At the PBEsol level, CoZnOS [P3m1] (+1.2% biaxial strain in the (0001) plane) shows a volume per atom of 15 Å^3/atom. According to PBE, Cu2MnGaSe4 [#82] (-1.6% biaxial strain in the (001) plane) has a unit-cell parameter a of 5.541 Å, a lattice parameter c of 11.61 Å, a density of 5.289 g cm⁻³, an average nearest-neighbor distance of 2.425 Å, a minimum first-shell coordination distance d_min of Cu of 2.412 Å and a largest Cu–ligand distance in the first coordination shell of 2.418 Å. At the HSE06 level, LiBa3Ru2O9 [#194] (remark: not the ground state) shows a theoretical band-gap energy of 0.0 eV. At the GLLB-SC level, MgZnO2 [#156] (+3% biaxial strain in the (0001) plane, other dimensions held) (remark: doubtful) shows a harmonic average of the effective mass of holes over crystal directions of 0.817 mₑ. According to BLYP, α-CuInSe2 (+2% biaxial strain in the (001) plane) has a theoretical band-gap energy of 0.0 eV. In the lab, unstrained CuInSe2 (chalcopyrite, I-42d) shows a band gap of 1.01 eV (300 K). At the PBEsol level, KNbO3 [#99] (+2% uniaxial strain along [100]) shows a theoretical band-gap energy of 1.5 eV. According to PBE0@PBE, SrGa2ZrO6 [#155] has a theoretical band-gap energy of 5.8 eV. According to PBEsol, K3TeF [Pm-3m] (-2.4% biaxial strain in the (001) plane) has a harmonic average of the effective mass of holes over crystal directions of 0.619 mₑ, an energy difference ΔE with respect to the unstrained lattice of 6.223 meV/atom and an average of the two in-plane principal stresses (tension taken as positive) of -1.434 GPa. At the LDA level, TaVS5 [P21/m] shows a harmonic average of the effective mass of holes over crystal directions of 1.061 mₑ. According to PBEsol, K4InTaCl12 [#166] (+3% biaxial strain in the (0001) plane) has an out-of-plane strain normal to (0001) of -1.861 %. According to HSE06, FeO4 [C2/c] (on the lattice of RuO4) has a theoretical lowest direct band-gap energy E_dir of 1.881 eV. At the SevenNet-l3i5 (machine-learned potential) level, HfWN2 [#187] shows a volume per atom of 11 Å^3/atom. At the mBJ level, Li2TaNbO6 [#225] (at 5 GPa) (remark: doubtful) shows a me* of 0.53 mₑ. At the r²SCAN+rVV10 level, Hg2AsCl [#160] (remark: doubtful) shows a Fermi velocity averaged over the Fermi surface of 3.431 10⁵ m/s. At the PBEsol+D3(BJ) level, MgHgTe2 [#123] shows an average DOS within approximately ±0.4 eV of the Fermi level of 0.352 states/eV per atom. At the PBE level, SnSi2Ge3 [#119] (+3% biaxial strain in the (001) plane, other dimensions held) shows an average nearest-neighbor distance of 2.533 Å, a minimum first-shell coordination distance d_min of Sn of 2.670 Å and a largest Sn–ligand distance in the first coordination shell of 2.670 Å.